At the r2SCAN level, P_Si–H near the SiO2-on-Si(001) interface, model 3 (located in Si, interface 1 at a distance of 0.3 Å) (remark: one site in one model; the passivant doesn't stay bonded at the defect; not checked against measurements) shows a binding energy (positive = bound) relative to interstitial H located 8.3 Å into the Si, with the Fermi level at the Si valence band maximum of 1.89 eV, a hydrogen binding energy relative to its interstitial position 8.3 Å into the silicon (Fermi energy at the centre of the Si band gap, positive if favourable) of 2.65 eV and an E_bind w.r.t. interstitial H lying 8.3 Å into the Si (ε_F = E_CBM of Si, positive if exothermic) of 2.97 eV.